DFT results

At the transition-state theory on r²SCAN+rVV10 level, the reaction EtOH → OEt* + H* (by O-H scission, opening one of the surface's Si-N bonds; EtOH = ethanol) on amorphous Si3N4 with 4.3 NH2 and 4.3 NH per 100 Å² of surface (1.16 nm² supercell, gas pressure 10 Pa) (remark: this method missed its lab check on sticking probabilities; its edge-sharing tetrahedra may be unusually reactive; one patch of a glass that a learned potential made; the product can fall back, so it assumes a further step that takes 1 s; the slab has a lower form) shows a log10 of the site-normalised net rate (s⁻¹) at 150 °C, parallel reactions not considered of -5.8, a log10 of the site-normalised net rate (s⁻¹) at 250 °C, parallel reactions not considered of -4.8, a log10 of the site-normalised net rate (s⁻¹) at 350 °C, parallel reactions not considered of -4.9 and a log10 of the site-normalised net rate (s⁻¹) at 450 °C, parallel reactions not considered of -6.0.
At the transition-state theory on optB88-vdW//r²SCAN+rVV10 level, the reaction C6H6N* + H2O → aniline + OH* at a full inhibitor layer of aniline (bound by aniline → C6H6N* + ½ H2; 2.0 per nm²) on clean W(110) (1.48 nm² supercell, gas pressure 10 Pa) (remark: r2SCAN+rVV10 missed its lab check on layers' densities and losses; a higher saddle may lie on the way; includes a rearrangement of the surface; the saddle covers only part of the step; the top comes before the co-reactant splits) shows a log10 of the site-normalised net rate (s⁻¹) at 150 °C, parallel reactions not considered of -7.5, a log10 of the site-normalised net rate (s⁻¹) at 250 °C, parallel reactions not considered of -4.6, a log10 of the site-normalised net rate (s⁻¹) at 350 °C, parallel reactions not considered of -2.6 and a log10 of the site-normalised net rate (s⁻¹) at 450 °C, parallel reactions not considered of -1.2.
According to transition-state theory on ωB97M-V//r²SCAN+rVV10, the reaction WF6 → WF5* + F* on a-HfO2 slab with 6.7 surface OH per nm² (1.19 nm² supercell, gas pressure 10 Pa) (remark: r2SCAN+rVV10 missed its lab check on sticking probabilities; a higher saddle may lie on the way; includes a rearrangement of the surface; one patch of a glass that a learned potential made; other bonds change too; the product can fall back, so it assumes a further step that takes 1 s) has a log10 of the site-normalised net rate (s⁻¹) at 150 °C, parallel reactions not considered of -5.1, a log10 of the site-normalised net rate (s⁻¹) at 250 °C, parallel reactions not considered of -4.0, a log10 of the site-normalised net rate (s⁻¹) at 350 °C, parallel reactions not considered of -3.2 and a log10 of the site-normalised net rate (s⁻¹) at 450 °C, parallel reactions not considered of -2.7.
According to transition-state theory on rev-vdW-DF2//r²SCAN+rVV10, the reaction O-H* + RuO4 → O-RuO3(OH)* at a full inhibitor layer of 1,2,4-triazole (bound by triazole + OH* → C2H2N3* + H2O; 3.4 per nm²), less one molecule per cell, on a-SiO2 slab with 4.1 surface OH per nm² (1.45 nm² supercell, gas pressure 10 Pa) (remark: not checked against measurements; one patch of a glass that a learned potential made; the product can fall back, so it assumes a further step that takes 1 s; the slab has a lower form; with estimated vibrations) has a log10 of the site-normalised net rate (s⁻¹) at 150 °C, parallel reactions not considered of -23.2, a log10 of the site-normalised net rate (s⁻¹) at 250 °C, parallel reactions not considered of -21.1 and a log10 of the site-normalised net rate (s⁻¹) at 350 °C, parallel reactions not considered of -19.6.
According to transition-state theory on ωB97M-V//r²SCAN+rVV10, the reaction O-H* + Mo(NtBu)2(NMe2)2 → O-Mo(NtBu)2(NMe2)* + HNMe2 (Mo(NtBu)2(NMe2)2 = bis(tert-butylimido)bis(dimethylamido)molybdenum) at a full inhibitor layer of aniline (bound by aniline + OH* → C6H6N* + H2O; 4.5 per nm²), less one molecule per cell, on a-Al2O3 slab with 7.2 surface OH per nm² (1.11 nm² supercell, gas pressure 10 Pa) (remark: not checked against measurements; crowded by its periodic images; from a constrained structure, not a true saddle; one patch of a glass that a learned potential made; the final products' energy is unknown; the slab has a lower form; with estimated vibrations) has a log10 of the site-normalised net rate (s⁻¹) at 150 °C, parallel reactions not considered of -67.2, a log10 of the site-normalised net rate (s⁻¹) at 250 °C, parallel reactions not considered of -55.5 and a log10 of the site-normalised net rate (s⁻¹) at 350 °C, parallel reactions not considered of -47.5.
According to transition-state theory on optB88-vdW//r²SCAN+rVV10, the reaction MoCl5 → MoCl4* + Cl* at a full inhibitor layer of trimethoxy(propyl)silane (bound by Si(nPr)(OMe)3 → SiC6H15O3* + ½ H2; 1.9 per nm²) on clean Ru(0001) (1.57 nm² supercell, gas pressure 10 Pa) (remark: not checked against measurements; an unconfirmed saddle; its electronic state is in doubt; the inhibitors move aside, over an unknown barrier; the product can fall back, so it assumes a further step that takes 1 s; with estimated vibrations) has a log10 of the site-normalised net rate (s⁻¹) at 250 °C, parallel reactions not considered of 0.0, a log10 of the site-normalised net rate (s⁻¹) at 400 °C, parallel reactions not considered of 0.1 and a log10 of the site-normalised net rate (s⁻¹) at 550 °C, parallel reactions not considered of 0.2.
At the transition-state theory on optB88-vdW//r²SCAN+rVV10 level, the reaction [C6H5N]H* + SiH3(NiPr2) → [C6H5N]SiH3* + HNiPr2 (SiH3(NiPr2) = (diisopropylamino)silane) at a full inhibitor layer of aniline (bound by aniline → C6H6N* + ½ H2; 5.4 per nm²) on clean Cu(111) (1.48 nm² supercell, gas pressure 10 Pa) (remark: not checked against measurements; from a constrained structure, not a true saddle; the final products' energy is unknown; with estimated vibrations) shows a log10 of the site-normalised net rate (s⁻¹) at 150 °C, parallel reactions not considered of -75.2, a log10 of the site-normalised net rate (s⁻¹) at 250 °C, parallel reactions not considered of -61.1 and a log10 of the site-normalised net rate (s⁻¹) at 350 °C, parallel reactions not considered of -51.5.
According to transition-state theory on r²SCAN+rVV10, the reaction O-H* + MoCl5 → O-MoCl4* + HCl at a full inhibitor layer of bis(dimethylamino)dimethylsilane (bound by SiMe2(NMe2)2 + H* → SiC4H12N* + C2H7N; 2.3 per nm²) on hydroxylated m-ZrO2(-111), bridging OH coverage 4.5 nm⁻² (1.33 nm² supercell, gas pressure 10 Pa) (remark: not checked against measurements; a structure isn't fully relaxed; from a constrained structure, not a true saddle; the final products' energy is unknown; the reference layer relaxed to a lower form; with estimated vibrations) has a log10 of the site-normalised net rate (s⁻¹) at 250 °C, parallel reactions not considered of -28.6, a log10 of the site-normalised net rate (s⁻¹) at 400 °C, parallel reactions not considered of -22.3 and a log10 of the site-normalised net rate (s⁻¹) at 550 °C, parallel reactions not considered of -18.3.
According to transition-state theory on optB88-vdW//r²SCAN+rVV10, the reaction [C5H6O2]H* + HfCl4 → [C5H6O2]HfCl3* + HCl at a full inhibitor layer of acetylacetone (enol) (bound by Hacac → C5H7O2* + ½ H2; 2.4 per nm²) on clean Pt(111) (1.67 nm² supercell, gas pressure 10 Pa) (remark: not checked against measurements; with estimated vibrations) has a log10 of the site-normalised net rate (s⁻¹) at 150 °C, parallel reactions not considered of 3.6, a log10 of the site-normalised net rate (s⁻¹) at 250 °C, parallel reactions not considered of 2.9 and a log10 of the site-normalised net rate (s⁻¹) at 350 °C, parallel reactions not considered of 2.4.
According to transition-state theory on r²SCAN+rVV10, the reaction O-H* + HfCl4 → O-HfCl3* + HCl at a full inhibitor layer of aniline (bound by aniline + OH* → C6H6N* + H2O; 2.7 per nm²), less one molecule per cell, on amorphous TiO2 with 4.1 OH per nm² (1.46 nm² cell, gas at 10 Pa) (remark: not checked against measurements; one patch of a glass that a learned potential made; with estimated vibrations) has a log10 of the site-normalised net rate (s⁻¹) at 150 °C, parallel reactions not considered of 1.9, a log10 of the site-normalised net rate (s⁻¹) at 250 °C, parallel reactions not considered of 3.9 and a log10 of the site-normalised net rate (s⁻¹) at 350 °C, parallel reactions not considered of 4.1.
At the transition-state theory on ωB97M-V//r²SCAN+rVV10 level, the reaction Si-H* + SiMe3(NMe2) → Si-SiMe3* + HNMe2 (SiMe3(NMe2) = (dimethylamino)trimethylsilane) on Si(110) at 1 ML H coverage (one H on every top-layer Si) (1.25 nm² supercell, gas pressure 10 Pa) (remark: r2SCAN+rVV10 missed its lab check on sticking probabilities; a higher saddle may lie on the way; the saddle covers only part of the step) shows a log10 of the site-normalised net rate (s⁻¹) at 150 °C, parallel reactions not considered of -20.1, a log10 of the site-normalised net rate (s⁻¹) at 250 °C, parallel reactions not considered of -16.8, a log10 of the site-normalised net rate (s⁻¹) at 350 °C, parallel reactions not considered of -14.5 and a log10 of the site-normalised net rate (s⁻¹) at 450 °C, parallel reactions not considered of -12.8.
At the transition-state theory on rev-vdW-DF2//r²SCAN+rVV10 level, the reaction MoO2Cl2 → MoO2Cl* + Cl* at a full inhibitor layer of methanesulfonic acid (bound by MeSO3H → CH3SO3* + ½ H2; 5.9 per nm²), less one molecule per cell, on clean Mo(110) (1.54 nm² supercell, gas pressure 10 Pa) (remark: not checked against measurements; its electronic state is in doubt; the inhibitors move aside, over an unknown barrier; the product can fall back, so it assumes a further step that takes 1 s; the reference layer relaxed to a lower form; with estimated vibrations) shows a log10 of the site-normalised net rate (s⁻¹) at 250 °C, parallel reactions not considered of -10.3, a log10 of the site-normalised net rate (s⁻¹) at 400 °C, parallel reactions not considered of -11.2 and a log10 of the site-normalised net rate (s⁻¹) at 550 °C, parallel reactions not considered of -11.7.
At the transition-state theory on rev-vdW-DF2//r²SCAN+rVV10 level, the reaction Ru(EtCp)2 → C14H17Ru* + H* (by C-H scission, and then H2O leaves to the gas; Ru(EtCp)2 = bis(ethylcyclopentadienyl)ruthenium) at a full inhibitor layer of acetylacetone (enol) (bound by Hacac + OH* → C5H7O2* + H2O; 2.8 per nm²), less one molecule per cell, on Cu2O(100) surface bearing 5.6 bridging OH groups per nm², representing the native oxide of copper (1.43 nm² supercell, gas pressure 10 Pa) (remark: not checked against measurements; with estimated vibrations) shows a log10 of the site-normalised net rate (s⁻¹) at 150 °C, parallel reactions not considered of -9.5, a log10 of the site-normalised net rate (s⁻¹) at 250 °C, parallel reactions not considered of -7.9 and a log10 of the site-normalised net rate (s⁻¹) at 350 °C, parallel reactions not considered of -6.7.